DFT results

With DFT (PBEsol), we obtain for substitutional Mg on the Zn site (6-fold site) in Ti₃Zn₃N (Fd3̄m) (1 of 12 replaced) a substitution energy of 1.00 eV.

With DFT (r2SCAN), we obtain for Si substituting for B (site 3 of 5) in AlB5N6 (P3m1) (5% Si) an a of 2.663 angstrom, a lattice parameter c of 13.29 angstrom, a mean distance between the dopant and its 4 nearest neighbours of 1.730 angstrom and a volumetric strain based on volume per atom of 2.475 %.

Calculations on a sheet of Ge₂SnF₈ (C2/m) (3L) with r²SCAN+rVV10 yield an E_vac − E_VBM of 7.36 eV.

Calculations on a neutral native Sb interstitial in La₃Sb (Pm3̄m) (supercell size: 32 atoms, chemical potential limit: Sb-rich) with DFT (r2SCAN) (remark: doubtful: the cell, or its vacuum, may be too small for this result) yield an E_form of 0.67 eV.

With hybrid DFT (HSE06), we obtain for ordered Cd₀.₅Hg₀.₅S (I4̄2d) a theoretical maximum bandgap in the neighbourhood of the Fermi energy of 1.238 eV and a theoretical gap between the highest occupied and lowest unoccupied levels of 1.238 eV.

With DFT (r2SCAN), we obtain for the AgAl (001) surface (Fd3̄m) (6.0-Å-thick slab) a theoretical band-gap energy of 0.00 eV.

Calculations on Hg₂GeTe₄ (C2) with DFT (r2SCAN) yield a volume of 33.6 A^3/atom.

Calculations on Sc₂CuSe₄ (I4₁/amd) with r²SCAN+SOC yield a density of states within about 0.4 eV of the Fermi energy of 0.500 states/eV per atom.

With DFT (r2SCAN), we obtain for the neutral Ge vacancy in a sheet of NbGeTe₄ (36 atoms per supercell, pure elements as reference) (remark: doubtful: it includes the strain energy of another functional's geometry) an E_form of 0.21 eV.

Calculations on ZrTiNi₂InSb (Fdd2) with HSEsol yield a theoretical band-gap energy of 0.57 eV.

With DFT (r2SCAN), we obtain for Ta₃VW₂ (P4/mmm) a formation enthalpy of -0.05 eV/atom.

Calculations on Ba₄Zn₆TlGaSn₈ (I4̄2m) with hybrid DFT (HSE06) yield a formation enthalpy of -0.43 eV/atom.

Calculations on MnCoAl (P4/nmm) with PBEsol+DMFT yield a largest local d moment surviving at long times in the paramagnet of 0.695 Bohr magnetons, a largest instantaneous d-shell magnetic moment of 2.013 Bohr magnetons and a quasiparticle mass enhancement factor m*/m_b of 2.174.

Calculations on a neutral native Ba interstitial in Ba₂ScIrO₆ (Fm3̄m) (30 atoms/cell) with DFT (r2SCAN) yield a maximum atomic displacement in the host lattice of 0.615 angstrom.

Calculations on the ordered Cd₀.₈Hg₀.₂Te (010) surface (Cm) (9.2-Å-thick slab) with hybrid DFT (HSE06) yield an electron affinity χ of 3.74 eV.

Calculations on substitutional Pd on the Ni site in ilmenite nickel titanium oxide (1 of 8 replaced) with DFT (r2SCAN) (remark: not the ground state) yield an a of 5.047 angstrom, a lattice parameter c of 13.82 angstrom, a mean distance between the dopant and its 6 nearest neighbours of 2.173 angstrom and a volumetric strain based on volume per atom of 1.615 %.